DFT results

[rev-vdW-DF2//r2SCAN+rVV10] bare W(110), reaction [C2H5O]* + Mo(NtBu)2(NMe2)2 → NMe2* + [C2H5O]Mo(NtBu)2(NMe2) (Mo(NtBu)2(NMe2)2 = bis(tert-butylimido)bis(dimethylamido)molybdenum) at a full inhibitor layer of ethanol (bound by EtOH → C2H5O* + ½ H2; 6.7 per nm²), 1.48 nm² cell (remark: not checked against measurements): E(adsorbed products) − E(separated reactants) = 0.37 eV
[rev-vdW-DF2//r2SCAN+rVV10] amorphous SiO2 with 4.1 OH/nm², reaction O-H* + O-SiH2(NEt2)* → (O)2SiH2* + HNEt2 (later ligand exchange; following O-H* + SiH2(NEt2)2 → O-SiH2(NEt2)* + HNEt2; the grafted Si is bonded to one O of the surface), 1.45 nm² supercell (remark: not checked against measurements; may be largely strain; one patch of a glass that a learned potential made): reaction energy to the separated products = 0.25 eV, ΔE_r to the adsorbed product state, prior to desorption = -0.22 eV, desorption energy of the volatile product = 0.48 eV
[r2SCAN+rVV10] bare Si(100) in the p(2×2) buckled-dimer reconstruction, reaction SiH3Me → SiH2Me* + H* (SiH3Me = methylsilane), surface cell area 1.18 nm² (remark: not checked against measurements): E(adsorbed products) − E(separated reactants) = -2.35 eV
[RPBE//rev-vdW-DF2] elementary step Al(CH3)2Cl2* + Ir(CO)3* → Ir(CH3)(CO)3* + Al(CH3)Cl2* on Al/Ir-terminated IrAl(110) (remark: this method puts whole depositions too far uphill): ΔE_rxn (species adsorbed separately) = -0.84 eV
[optB88-vdW//rev-vdW-DF2] SiBr* dissociation to Br* and Si* on the Mo(321) surface (remark: not checked against measurements): ΔE_rxn (species adsorbed separately) = -2.13 eV
[rev-vdW-DF2] Mo(HCl)NCl2* → MoNCl2* + HCl* on the Mo/N-terminated β-Mo2N(001) surface (remark: this method puts whole depositions too far uphill; a bond is so stretched that an adsorbate may be little more than its pieces): ΔE_rxn (species adsorbed separately) = -0.01 eV
[rev-vdW-DF2//r2SCAN+rVV10] m-ZrO2(-111) hydroxylated with 4.5 bridging OH nm⁻², reaction O-H* + HfCp2Cl2 → O-Hf(C5H5)Cl2* + CpH (HfCp2Cl2 = dichlorobis(cyclopentadienyl)hafnium), surface cell area 1.33 nm² (remark: not checked against measurements; other bonds change too): ΔE, separated reactants → separated products = -1.52 eV
[RPBE//r2SCAN+rVV10] 4H-SiC(0001) with single-bilayer steps and hydrogen passivation everywhere but the reaction site, reaction AlCl3(g) → AlCl2* + Cl* (dissociative adsorption) at two neighbouring atoms of a step's edge (bare C and bare C), 2.62 nm² supercell (remark: not checked against measurements): product energy referenced to the separated reactants = -0.49 eV
[rev-vdW-DF2 on r2SCAN+rVV10 geometries] borosilicate glass with four B to 15 Si (modelled as Si30B8O72), reaction Si-O + H2O → Si-OH + H-O of one molecule with one Si-O bond, at one 1.63 Å bond picked for a low transition state and for a low product, with the attacked Si bonded to 4 O, and the leaving O to 1 B and 1 Si at an angle of 137° to the bond (remark: the same calculation in r2SCAN+rVV10 missed its lab check on reaction energies; the glass is a bond-switching model): reaction energy ΔE referenced to the isolated molecule and the bare glass, negative if favorable = -0.63 eV
[RPBE//rev-vdW-DF2] elementary step Si2H6* + Cl* ⟶ SiH3SiH2* + HCl* on Ni-terminated δ-phase Ni2Si(100) (axes b < a < c) (remark: not checked against measurements; a bond is so stretched that an adsorbate may be little more than its pieces): ΔE_rxn (species adsorbed separately) = 0.85 eV
[RPBE//rev-vdW-DF2] *CH2CHC → *CH2CC + *H over Ir(211) (remark: not checked against measurements): ΔE_rxn (species adsorbed separately) = -0.38 eV
[RPBE//rev-vdW-DF2] the reaction AlH(N(CH3)2)2* → AlH(N(CH3)2)* + N(CH3)2* on Al-terminated RuAl(100) (remark: this method puts whole depositions too far uphill): ΔE_rxn (species adsorbed separately) = 0.75 eV
[r2SCAN+rVV10] pristine (100) surface of TiN, reaction Ru(tmm)(CO)3 → Ru(tmm)(CO)2* + CO* (Ru(tmm)(CO)3 = tricarbonyl(trimethylenemethane)ruthenium) at a full inhibitor layer of thiophene (bound by thiophene → C4H3S* + ½ H2; 3.9 per nm²), surface cell area 1.78 nm² (remark: not checked against measurements; other bonds change too): E(adsorbed products) − E(separated reactants) = 0.78 eV
[rev-vdW-DF2] dissociation of adsorbed AlClI3 into adsorbed AlClI2 and I on the Al/Sc-terminated Al3Sc(111) surface (remark: this method puts whole depositions too far uphill): ΔE_rxn (species adsorbed separately) = -0.84 eV
[rev-vdW-DF2] reaction Ru(C6H6)(chd)* → Ru(cyclo[CH2CHCHCHCHCH])(C6H6)* + H* on Ru(0001), chd: 1,3-cyclohexadiene (remark: this method puts whole depositions too far uphill): ΔE_rxn (species adsorbed separately) = -2.54 eV
[RPBE//rev-vdW-DF2] the reaction MoBr* + H* → Mo* + HBr* on Si-terminated Mo5Si3(110) (remark: this method puts whole depositions too far uphill): ΔE_rxn (species adsorbed separately) = 2.26 eV
[r2SCAN+rVV10//rev-vdW-DF2] the reaction Ni(Me-amd)* → Ni(CH3NC(CH3)NCH2)* + H* on Ni/Si-terminated NiSi(111), Me-amd: N,N'-dimethylacetamidinate (remark: this method puts whole depositions too far uphill): ΔE_rxn (species adsorbed separately) = -0.54 eV
[RPBE//r2SCAN+rVV10] Al(111) with 0.9 Br/nm² on the terrace, etch step *AlBr + *Br → AlBr2(g) (the Al is an adatom, and takes Br from the terrace), 1.10 nm² supercell (remark: not checked against measurements; the open-shell product is less sure): reaction energy to the separated products = 1.36 eV, energy to desorb the gaseous product = 1.60 eV
[optB88-vdW//r2SCAN+rVV10] clean Cu(111) surface, reaction Mo(cht)(CO)3 → Mo(cht)(CO)2* + CO* (Mo(cht)(CO)3 = tricarbonyl(cycloheptatriene)molybdenum), surface cell area 0.88 nm² (remark: not checked against measurements): ΔE_rxn (separated reactants → adsorbed products, surface annealed) = -1.40 eV
[ωB97M-V//r2SCAN+rVV10] amorphous Si3N4 with 4.3 NH2 and 4.3 NH per 100 Å² of surface, reaction N-H* + AlCl3 → N-AlCl2* + HCl, surface cell area 1.16 nm² (remark: not checked against measurements; its edge-sharing tetrahedra may be unusually reactive; one patch of a glass that a learned potential made; the slab has a lower form): ΔE, separated reactants → separated products = -1.04 eV
[r2SCAN+rVV10//rev-vdW-DF2] reaction CN* → C* + N* on Si-terminated TiSi(210) (axes b < c < a) (remark: not checked against measurements; the surface itself rearranges): ΔE_rxn (species adsorbed separately) = -0.12 eV
[r2SCAN+rVV10//rev-vdW-DF2] breakdown of CCHCC already adsorbed on Al/Co-terminated CoAl(110) into CHC* and C2* (remark: not checked against measurements; the program warned about an electronic state; the slab's lower magnetic state isn't used): ΔE_rxn (species adsorbed separately) = 0.42 eV
[r2SCAN+rVV10//rev-vdW-DF2] reaction Al(Me-amd)Cl* → Al(Me-amd)* + Cl* on Al-terminated θ-CuAl2(001), Me-amd: N,N'-dimethylacetamidinate (remark: this method puts whole depositions too far uphill): ΔE_rxn (species adsorbed separately) = 0.54 eV
[r2SCAN+rVV10] fluorine-doped silicate glass (SiOF) with 7 at% F (Si36F8O68 supercell), reaction Si-F + HCl → Si-Cl + HF of one molecule with one Si-F bond, at one typical bond of length 1.58 Å, where the Si under attack is bound to F at 1.58 Å and three O at 1.60, 1.60 and 1.62 Å, and the departing F to 1 Si (remark: this method missed its lab check on reaction energies; the glass is a bond-switching model): final-state energy relative to the free reactant molecule and pristine glass (by-product in the gas phase, negative if exoergic) = 0.66 eV
[r2SCAN+rVV10//rev-vdW-DF2] conversion of adsorbed CH3 and adsorbed oxygen into adsorbed CH2 and adsorbed OH on Co(0001) (remark: not checked against measurements): ΔE_rxn (species adsorbed separately) = 0.41 eV
[rev-vdW-DF2] dissociation of adsorbed PF2 into adsorbed PF and F on the Co/Si-terminated CoSi(100) surface (remark: not checked against measurements): ΔE_rxn (species adsorbed separately) = -0.38 eV
[r2SCAN+rVV10//rev-vdW-DF2] the reaction CH3CH2CH3* → CH3CH2CH2* + H* on Si/Ti-terminated C54-TiSi2(131) (axes a < b < c) (remark: not checked against measurements): ΔE_rxn (species adsorbed separately) = 0.21 eV
[r2SCAN+rVV10//rev-vdW-DF2] surface reaction CH2C* → CHC* + H* on the Si-terminated MnP-type RhSi(011) surface (axes b < a < c) (remark: not checked against measurements): ΔE_rxn (species adsorbed separately) = 0.19 eV
[r2SCAN+rVV10//rev-vdW-DF2] the reaction cyclo[CCH(O)CH2CH2CCHCH2CH2]* → cyclo[CCH(O)CH2CH2CCHCH2CH]* + H* on Rh(111) (remark: not checked against measurements; the slab's lower magnetic state isn't used): ΔE_rxn (species adsorbed separately) = -0.43 eV
[HSE06-D3(BJ)//r2SCAN+rVV10] amorphous TiO2 with 4.1 OH per nm², reaction Ru(chd)(CO)3 → Ru(chd)(CO)2* + CO (Ru(chd)(CO)3 = tricarbonyl(1,3-cyclohexadiene)ruthenium), 1.46 nm² cell (remark: not checked against measurements; one patch of a glass that a learned potential made): E(adsorbed products) − E(separated reactants) = 0.27 eV, ΔE, separated reactants → separated products = 0.52 eV, ΔE_des (gaseous product) = 0.25 eV
[RPBE//rev-vdW-DF2] the reaction Si3H8* → SiH3SiH2* + SiH3* on Si-terminated tetragonal MoSi2(112) precovered with 16.9 Si per nm², 1.24 nm² cell (remark: not checked against measurements; the surface itself rearranges; the layer rearranges into a lower form than its reference; the layer has a lower arrangement that the search missed): ΔE_rxn (species adsorbed separately) = -1.55 eV
[optB88-vdW//rev-vdW-DF2] the reaction Al(N(CH3)2)2* → Al(N(CH3)2)* + N(CH3)2* on Al-terminated Al3Ta(110) (remark: this method puts whole depositions too far uphill): ΔE_rxn (species adsorbed separately) = 0.50 eV